HfZrO₄ (space group P1̄, triclinic), Mg substitutional on Hf (Mg_Hf), an ordered alloy, with the pure elements as reservoirs by HSE06 hybrid DFT (remark: a hybrid suits this metal reservoir poorly; not checked against measurements) => energy of defect formation with the Fermi level at the gap centre 4.79 eV, equilibrium charge state for a mid-gap Fermi level -2 e, ΔE_f(q = 0) with the Fermi energy at the VBM 7.56 eV, ΔE_f(q = -2) with the Fermi energy at the VBM 10.23 eV
interstitial H near the Si(001)/Si₃N₄ interface, 2.1 Å into the Si from interface 1, bonded to 1 Si at charge +1, bonded to 1 Si at charge -1, Fermi level at the VBM of Si, against H2 molecules by HISS (remark: one site in one model; its depth differs with its charge; not checked against measurements) => formation energy of the +1 charge state -0.12 eV
NH(a) → H(a) + N(a) dissociation step on the Si-terminated (112) facet of tetragonal WSi₂ by rev-vdW-DF2 (remark: the surface itself rearranges) => N-H bond length in the transition state (breaking bond) 1.55 Å, modulus of the imaginary harmonic frequency of the transition structure on a rigid slab 1213 cm-1, net atomic Bader charges summed over the adsorbate in the transition state -1.87 e, ΔE_ZPE‡ for the forward reaction -0.19 eV
gas-phase reaction ZnEt2(py) → ZnEt2 + pyridine, py: pyridine by ωB97M(2)//PBE0-D3(BJ) (remark: not checked against measurements) => BDE at 298 K 43.6 kJ/mol
gas-phase reaction HCOOH → HCO + OH by PBE0-D3(BJ) (remark: not checked against measurements) => enthalpy of reaction at 298 K 454.8 kJ/mol, molar reaction entropy at 298 K, 1 bar 160 J/(mol K)
amorphous SiO2 with 4.1 OH per nm², reaction O-H* + Mo(NMe2)4 → O-Mo(NMe2)3* + HNMe2 (Mo(NMe2)4 = tetrakis(dimethylamido)molybdenum) at a full inhibitor layer of acetic acid (bound by AcOH + OH* → C2H3O2* + H2O; 3.4 per nm²), less one molecule per cell,, 1.45 nm² cell by HSE06-D3(BJ)//r²SCAN+rVV10 (remark: not checked against measurements; from a constrained structure, not a true saddle; one patch of a glass that a learned potential made; the slab has a lower form) => E_TS relative to the separated reactants -0.15 eV, activation energy from the adsorbed state 0.33 eV
gas-phase reaction Co(dmap)2 + H2O → Co(OH)(dmap) + Hdmap, dmap: 1-dimethylamino-2-propoxo by PBE0-D3(BJ) => absolute wavenumber of the transition state's imaginary normal mode 357 cm-1, breaking O-H bond length in the transition state 1.304 Å, breaking Co-O bond length in the transition state 2.125 Å, forming O-H bond length in the transition state 1.122 Å, forming Co-O bond length in the transition state 2.098 Å
aqueous conversion of [Y(OH)2(H2O)5]⁺ (capped octahedral, singlet) to [Y(OH)2(H2O)6]⁺ (dodecahedral, singlet), balanced by liquid water by PBE0-D3(BJ)/SMD//B3LYP-D4 with no outer waters (remark: not checked against measurements) => standard Gibbs free energy change at 25 °C 8.1 kJ/mol